## 1T-Nb2CS2 [P-3m1]
r2SCAN+rVV10 results
formation energy: -1.05 eV per atom

## In8CrSi7O28 [Cm, monoclinic]
B3LYP results
formation energy: -2.35 eV per atom

## Hg2GeSe4 [I-4, tetragonal]
r2SCANh results
magnetic moment: 0.00 μB per atom

## MgHg3S4 [P-43m], interstitial Na
a hydrogen-like model (on r2SCAN+rVV10's band mass) results
remark: a hydrogen-like estimate
defect's donor level by DD-RSH-CAM, below the conduction-band bottom: 0.01 eV
defect's deepest level by DD-RSH-CAM, from the nearer band edge: 0.01 eV

## ordered ZnTe0.5S0.5 [P3m1, trigonal]
r2SCAN+rVV10 results
formation energy: -0.67 eV per atom

## Hf2TcSi2 [P4/mbm, tetragonal]
r2SCAN results
remark: the magnetic order is undecided
magnetic moment: 0.06 μB per atom

## Cu13Ge2(001) surface [P-1, triclinic]
r2SCAN results
work function: 4.49 eV

## LaIrIn2 [Cmcm], (010) surface
r2SCAN results
surface energy: 0.90 J/m²

## NiSeO4 [Cmcm, orthorhombic]
r2SCAN results
bulk modulus: 86 GPa

## Bi7Ta3O18 [P1, triclinic], interstitial Mg atom
r2SCAN, against HSE06's band edges results
defect's donor level, below the conduction-band bottom: 0.46 eV
defect's deepest level, from the nearer band edge: 0.57 eV

## AgHg2BS4(120) surface [Pmn21, orthorhombic]
r2SCAN+rVV10 results
surface energy: 0.37 J/m²

## Cu2MgO4 [I41/amd]
r2SCAN results
bulk modulus: 82 GPa